First-principles data

- the reaction MoF6* + Si* → MoF5* + SiF* on Mo(110) precovered with 10.7 Si per nm², 1.12 nm² cell: RPBE//rev-vdW-DF2 (remark: the surface itself rearranges; only an estimate, as no saddle converged; the clean surface's value is doubtful; further bonds break past the saddle) transition-state energy relative to that on the clean surface, both referenced to the gas phase 0.69 eV